First-principles data

YN (P6$_{3}$/mmc); r²SCAN; formation energy -1.87 eV per atom; vs experiment: YN (fcc, Fm-3m): formation enthalpy = -71.5 kcal/mol (298 K)
TiIrRhIn (I-4m2); HSE06; formation energy -0.85 eV per atom
ordered Hf$_{0.5}$Ti$_{0.25}$Zr$_{0.25}$N (P2/m); HSE06; formation energy -1.77 eV per atom
Sc$_{2}$In$_{2}$YN$_{5}$ (R3m); vdW-DF-cx; formation energy -1.36 eV per atom
CsKS (R-3m); PBEsol+D3(BJ); formation energy -1.20 eV per atom
Ca2HfZr3Ir4 (C222); r²SCAN; formation energy -0.79 eV per atom
Sc$_{2}$C$_{3}$N$_{6}$ (R-3c); SevenNet-l3i5 (machine-learned potential); formation energy -0.82 eV per atom
La$_{2}$YScO$_{6}$ (P1); optB88-vdW (remark: doubtful: it includes the strain energy of another functional's geometry); formation energy -3.82 eV per atom